Computed values

We ran rev-vdW-DF2 on the reaction Ru(C2H5)Cp(CO)2* + O* → Ru(CH3CH)Cp(CO)2* + OH* on Ru(0001) precovered with 7.5 O per nm² (slab cell with a surface area of 1.59 nm²) and found that its length of the breaking C-H bond in the transition state is 1.44 Å, its length of the forming H-O bond in the transition state is 1.28 Å, its abs(ν_imag) at the TS, rigid slab is 1432 cm^-1, its net Bader charge of the adsorbate at the transition state is -1.09 e and its ZPE correction to the forward barrier is -0.19 eV.